Calculated properties

Compound, Symmetry, Functional, Result
tetragonal SnRh₂Y, "I4/mmm, No. 139", PBEsol, ρ × λ (directional average) 15.78 10⁻¹⁶ Ω m²; basal-plane resistivity scaling figure of merit (ρ_0λ) 46.19 10⁻¹⁶ Ω m²; ρλ product along [001] 6.814 10⁻¹⁶ Ω m²; Hill-averaged Poisson ratio 0.339; longitudinal wave speed c_L in a polycrystal 4.835 km/s; v_t (polycrystal) 2.386 km/s
BaSrCuGe, R3m, PBEsol, ρ × λ (directional average) 26.88 10⁻¹⁶ Ω m²; basal-plane resistivity scaling figure of merit (ρ_0λ) 21.61 10⁻¹⁶ Ω m²; ρλ product along [001] 52.54 10⁻¹⁶ Ω m²; Hill-averaged Poisson ratio 0.312